Within LAK on r2SCAN geometries, an In atom (bonded to 5 O; to 6 O without the defect; 2.52 Å from the defect) at an O vacancy (charge +2; the missing O was bonded to 1 In, 1 Ga and 1 Zn; nearest metals Zn at 2.0 Å, Ga at 2.5 Å, In at 2.5 Å, Zn at 3.2 Å and Ga at 3.6 Å) in amorphous oxide with a metal composition of In:Ga:Zn = 4:2:3 (remark: such values missed their lab check, which had only other elements; a learned potential made the glass) is found to have an indium-115 quadrupolar coupling C_Q of 197 MHz.